First-principles data

crystal; space group; method; remark; formation energy [eV per atom]; observed
BiRbCs2H6; Fm-3m, no. 225; WC; doubtful: it includes the strain energy of another functional's geometry; -0.1; -
AlCoMnNb; F-43m, no. 216; WC; -; -0.3; -
HfSiC2; P3m1, no. 156; MACE-MPA-0 (machine-learned potential); -; -0.1; -
Zn2Li; P6/mmm, no. 191; PBEsol; -; -0.2; -
2H-SiC; P63mc; PBE+D4; -; -0.3; SiC (phase not stated): formation enthalpy = -65.3 kJ/mol (298 K, marked uncertain)
Cu2CdMgO4; P3m1, no. 156; PBE; -; -1.1; -
BiAuSe2; P3m1, no. 156; PBE+D3(BJ); -; 0.0; -
Cu3NiW2Ti2; I4mm, no. 107; MACE-MPA-0 (machine-learned potential); -; 0.0; -
ordered Hf0.5Zr0.5S2; P3m1, no. 156; r2SCAN+D3(BJ); -; -1.9; -
ordered CuS0.8Te0.2; Cm, no. 8; PET-MAD-S 1.6 (machine-learned potential); -; -0.3; -
tetragonal ReCsO4; I41/amd, no. 141; PBEsol; -; -1.9; ReCsO4 (Pnma): formation enthalpy = -1076 kJ/mol, or -1.859 eV/atom (298 K)
BiSeBr; Pnma, no. 62; PBE+D3; doubtful: it relaxed to a cell whose proportions differ from the given one's by over 8%; -0.7; -